Q: What does transition-state theory on optB88-vdW//r2SCAN+rVV10 give for tricarbonyl(trimethylenemethane)ruthenium adsorbed on a full inhibitor layer of pyridine (bound by pyridine → C5H4N* + ½ H2; 4.7 per nm²), less one molecule per cell, on bare tungsten(110) (A = 1.48 nm², P = 10 Pa) (remark: not checked against measurements; with estimated vibrations)?
A: The lg θ_eq for molecular adsorption at 250 °C, with no reactions considered is -7.2.

Task: estimate the transition-state theory on ωB97M-V//r2SCAN+rVV10 result for (1,3-cyclohexadiene)(p-cymene)ruthenium adsorbed on a full inhibitor layer of acetic acid (bound by AcOH + OH* → C2H3O2* + H2O; 0.7 per nm²) on methylated amorphous SiO2 (a model of SiOCH), with 2.8 Si-CH3 and 1.4 OH per nm² (1.45 nm² cell, gas at 10 Pa) (remark: not checked against measurements; one patch of a glass that a learned potential made; the slab may have a lower form; with estimated vibrations).
Answer: lg θ_eq for molecular adsorption at 250 °C, with no reactions considered -7.3

Q: What does transition-state theory on rev-vdW-DF2//r2SCAN+rVV10 give for tetraisopropoxohafnium adsorbed on bare molybdenum(110) (A = 1.54 nm², P = 10 Pa) (remark: this method missed its lab check on desorption)?
A: The lg θ_eq for molecular adsorption at 250 °C, with no reactions considered is 0.0.

Q: What does transition-state theory on optB88-vdW//r2SCAN+rVV10 give for HfCl4 adsorbed on a full inhibitor layer of benzaldehyde (bound by benzaldehyde → C7H5O* + ½ H2; 2.5 per nm²), less one molecule per cell, on bare ruthenium(0001) (A = 1.57 nm², P = 10 Pa) (remark: not checked against measurements; with estimated vibrations)?
A: The lg θ_eq for molecular adsorption at 250 °C, with no reactions considered is -0.3.

Q: What does transition-state theory on r2SCAN+rVV10 give for aniline adsorbed on bare copper(100) (A = 1.01 nm², P = 10 Pa)?
A: The lg θ_eq for molecular adsorption at 250 °C, with no reactions considered is -0.3.

Task: estimate the transition-state theory on HSE06-D3(BJ)//r2SCAN+rVV10 result for MoCl5 adsorbed on a full inhibitor layer of 1,2-ethanedithiol (bound by ethanedithiol + NH2* → C2H5S2* + NH3; 3.4 per nm²), less one molecule per cell, on amorphous Si3N4, surface groups: 4.3 NH2/nm² + 4.3 NH/nm² (A = 1.16 nm², P = 10 Pa) (remark: not checked against measurements; one patch of a glass that a learned potential made; the reference layer relaxed to a lower form; the slab has a lower form; with estimated vibrations).
Answer: lg θ_eq for molecular adsorption at 400 °C, with no reactions considered -3.3

Task: estimate the transition-state theory on r2SCAN+rVV10 result for TiI4 adsorbed on bare TiN(100) (1.16 nm² cell, gas at 10 Pa) (remark: not checked against measurements).
Answer: lg θ_eq for molecular adsorption at 250 °C, with no reactions considered 0.0

Q: What does transition-state theory on r2SCAN+rVV10 give for butanoic acid adsorbed on non-crystalline HfO2 with 6.7 surface OH groups per square nanometer (A = 1.19 nm², P = 10 Pa) (remark: not checked against measurements; one patch of a glass that a learned potential made)?
A: The lg θ_eq for molecular adsorption at 250 °C, with no reactions considered is -0.1.

Q: What does transition-state theory on HSE06-D3(BJ)//r2SCAN+rVV10 give for MoO2Cl2 adsorbed on a full inhibitor layer of trimethoxy(propyl)silane (bound by Si(nPr)(OMe)3 + H* → SiC5H13O2* + CH4O; 2.3 per nm²), less one molecule per cell, on hydroxylated m-ZrO2(-111) with 4.5 bridging OH/nm² (A = 1.33 nm², P = 10 Pa) (remark: not checked against measurements; with estimated vibrations)?
A: The lg θ_eq for molecular adsorption at 400 °C, with no reactions considered is 0.0.

Task: estimate the transition-state theory on r2SCAN+rVV10 result for MoCl5 adsorbed on a full inhibitor layer of aniline (bound by aniline → C6H6N* + ½ H2; 3.4 per nm²) on bare WC(0001), ending in W (A = 0.88 nm², P = 10 Pa) (remark: not checked against measurements; each molecule is taken to wait as the bound ion; the adsorbed precursor is ionized, so this holds only at about one per cell; with estimated vibrations).
Answer: lg θ_eq for molecular adsorption at 400 °C, with no reactions considered 0.0

Q: What does transition-state theory on optB88-vdW//r2SCAN+rVV10 give for MoO2Br2 adsorbed on bare Pt(111) (1.07 nm² cell, gas at 10 Pa) (remark: not checked against measurements; its electronic state is in doubt; the adsorbed molecule has a nearly broken bond)?
A: The lg θ_eq for molecular adsorption at 250 °C, with no reactions considered is -0.1.

Task: estimate the transition-state theory on HSE06-D3(BJ)//r2SCAN+rVV10 result for tricarbonyl(2,3-dimethylbutadiene)ruthenium adsorbed on native oxide of molybdenum, modeled as amorphous MoO3 with 4.1 OH per nm² (A = 1.46 nm², P = 10 Pa) (remark: not checked against measurements; an electron probably moves on adsorption; one patch of a glass that a learned potential made).
Answer: lg θ_eq for molecular adsorption at 250 °C, with no reactions considered -7.3

Task: estimate the transition-state theory on optB88-vdW//r2SCAN+rVV10 result for MoF6 adsorbed on AlN(0001) with three NH2 and one NH3 per four surface Al atoms (A = 1.00 nm², P = 10 Pa) (remark: not checked against measurements; includes a surface proton's move; the polar slab has an unscreened field).
Answer: lg θ_eq for molecular adsorption at 250 °C, with no reactions considered -3.5

Q: What does transition-state theory on r2SCAN+rVV10 give for (tert-butyl)phosphine adsorbed on clean p(2×2)-reconstructed Si0.5Ge0.5(100) surface with asymmetric dimers (A = 1.22 nm², P = 10 Pa) (remark: not checked against measurements; one random arrangement of the alloy)?
A: The lg θ_eq for molecular adsorption at 250 °C, with no reactions considered is 0.0.

Task: estimate the transition-state theory on r2SCAN+rVV10 result for HfCl4 adsorbed on a full inhibitor layer of aniline (bound by aniline + OH* → C6H6N* + H2O; 3.9 per nm²) on non-crystalline Ta2O5 with 4.7 surface OH groups per square nanometer (A = 1.27 nm², P = 10 Pa) (remark: not checked against measurements; one patch of a glass that a learned potential made; the slab has a lower form; with estimated vibrations).
Answer: lg θ_eq for molecular adsorption at 250 °C, with no reactions considered -7.4

Q: What does transition-state theory on r2SCAN+rVV10 give for tricarbonyl(trimethylenemethane)ruthenium adsorbed on a full inhibitor layer of butylphosphonic acid (bound by BuPO3H2 + OH* → PC4H10O3* + H2O; 5.4 per nm²) on non-crystalline Al2O3 with 7.2 surface OH groups per square nanometer (A = 1.11 nm², P = 10 Pa) (remark: not checked against measurements; one patch of a glass that a learned potential made; the reference layer relaxed to a lower form; the slab has a lower form; with estimated vibrations)?
A: The lg θ_eq for molecular adsorption at 250 °C, with no reactions considered is -9.0.

Task: estimate the transition-state theory on r2SCAN+rVV10 result for bis(ethylcyclopentadienyl)ruthenium adsorbed on a full inhibitor layer of (dimethylamino)trimethylsilane (bound by SiMe3(NMe2) + H* → SiC3H9* + C2H7N; 3.4 per nm²), less one molecule per cell, on non-crystalline TiO2 with 4.1 surface OH groups per square nanometer (A = 1.46 nm², P = 10 Pa) (remark: not checked against measurements; one patch of a glass that a learned potential made; with estimated vibrations).
Answer: lg θ_eq for molecular adsorption at 250 °C, with no reactions considered -6.0